| crystal | case | functional | largest harmonic wavenumber [cm⁻¹] |
|---|---|---|---|
| aqueous [Mn(C2O4)2(H2O)2]²⁻ | distorted octahedral, sextet, ligand bound by 4 carboxyl O; ligand, in any protonation state: oxalate | B3LYP-D4/C-PCM with no outer waters | 3834 |
| aqueous-phase [Ba(C2H4NO2)(OH)(H2O)6] | distorted dodecahedral, singlet, ligand bound by 1 carboxyl O; ligand, in any protonation state: glycinate | B3LYP-D4/C-PCM with no outer waters | 3845 |